Simulation summary

| Formula | Symmetry | System | Functional | Result |
|---|---|---|---|---|
| KIrS2 | R-3m | - | AMSET (on HSE06's bands) | mobility of electrons in the photodiode 106.9 cm²/(V s); mobility of holes in the photodiode 22.9 cm²/(V s) |
| Pt2SnBi3 | R-3, rhombohedral | - | r2SCAN+rVV10, from the optical spectrum | plasma energy of the free electrons 2.95 eV |
| GaAl4Sb5 | Imm2, orthorhombic | - | Slack's formula on r2SCAN+rVV10's elastic constants | lattice thermal conductivity at 300 K by Slack's formula 5.52 W/(m K) |
| alpha-Eu2GeS4 | - | - | DFT-r2SCAN | free path beyond which half of the heat is carried at 300 K by the Boltzmann equation in r2SCAN 41.1 nm; share of the heat-carrying phonons' scattering that is by four-phonon collisions at 300 K by the Boltzmann equation in r2SCAN 5.7 % |
| SnClF | Pnma, orthorhombic | (001)-oriented surface | r2SCAN+rVV10 | ionization energy 6.65 eV |
| FeNiAl5 | Cmcm | - | DFT-r2SCAN | shear modulus 89 GPa; Young's modulus 219 GPa |
| Ta7Ni6 | R-3m | - | linear response in r2SCAN | electron-phonon coupling λ 0.47 |
| Hf3O3N2 | Cmcm, orthorhombic | - | DFT-r2SCAN | energy of formation -2.96 eV/atom |